Computed values

* Sb3Se3O (space group P63/m), on the lattice of Bi3Se3O: r²SCAN (remark: doubtful) density of states within about 0.4 eV of the Fermi level 0.257 states/eV per atom
* InNb₁₅ (space group Pm3̄m, #221): LDA (VWN) density of states within about 0.4 eV of the Fermi level 1.128 states/eV per atom
* Pb₆Ir₇Y₄ (space group Im3̄m, #229), lattice fixed to that of Y₄Ir₇Ge₆: GGA-PBEsol density of states within about 0.4 eV of the Fermi level 0.341 states/eV per atom, shear modulus (Hill average) 131.8 GPa, Young's modulus (Hill average) 347.3 GPa, elastic constant C11 487.7 GPa, elastic constant C12 232.8 GPa, elastic constant C44 134.7 GPa
* Ca2Cu (space group Pnma): GGA-PBEsol density of states within about 0.4 eV of the Fermi level 0.706 states/eV per atom
* orthorhombic RuSrO₃, under +1.12% shear between [010] and [100]: GGA-PBEsol density of states within about 0.4 eV of the Fermi level 0.833 states/eV per atom, energy relative to the unstrained cell 0.306 meV/atom, shear stress 0.740 GPa
* LaOs4As12 (space group Im-3): GGA-PBEsol density of states within about 0.4 eV of the Fermi level 0.568 states/eV per atom
* RuAl₂ (space group P4/mmm, #123): r²SCAN density of states within about 0.4 eV of the Fermi level 0.369 states/eV per atom
* anticotunnite Mg₂Si, +1.6% strain along [001], no Poisson relaxation: vdW-DF-C09 density of states within about 0.4 eV of the Fermi level 0.231 states/eV per atom
* Sc3YN2 (space group P63/mmc), at 8 GPa: GGA-PBEsol density of states within about 0.4 eV of the Fermi level 0.658 states/eV per atom
* Cr₃U₂Si (space group P6₃/mmc, #194): MS0 density of states within about 0.4 eV of the Fermi level 1.330 states/eV per atom
* Pd₉Mn₇ (space group I4/mmm, #139): BEEF-vdW (remark: not the ground state) density of states within about 0.4 eV of the Fermi level 0.443 states/eV per atom, spin polarisation near the Fermi level -30.89 %, largest spin moment on one atom 3.966 μB
* MnCsC₃N₃ (space group Fm3̄m, #225), -2.25% strain along [111], no Poisson relaxation: WC density of states within about 0.4 eV of the Fermi level 0.223 states/eV per atom, spin polarisation near the Fermi level -92.10 %, largest spin moment on one atom 1.395 μB
* MoCo2Al (space group Fm-3m), spins parallel: MS0 density of states within about 0.4 eV of the Fermi level 0.466 states/eV per atom, spin polarisation near the Fermi level 84.24 %, largest spin moment on one atom 1.326 μB
* HfTiTe4 (space group P2/c): LDA density of states within about 0.4 eV of the Fermi level 0.468 states/eV per atom
* Nb₃Ta₁₀ (space group P1̄, #2), pressure: 3 GPa: GGA-PBEsol density of states within about 0.4 eV of the Fermi level 1.303 states/eV per atom
* AgAl₅ (space group Pmma, #51): rev-vdW-DF2 density of states within about 0.4 eV of the Fermi level 0.355 states/eV per atom